Simulation summary

hybrid DFT (HSE06) run on triclinic SnGeO2F4 in P-1 finished: calculated E_gap = 4.03 eV
DFT (r2SCAN) run on tetragonal Ti-Ta-Fe-Al compound TiTaFe4Al2 in P4/mmm finished: calculated density = 8.50 g/cm^3, energy relative to competing phases = 28 meV atom⁻¹, cohesive energy = 5.08 eV per atom, DOS at E_F = 0.67 per eV per atom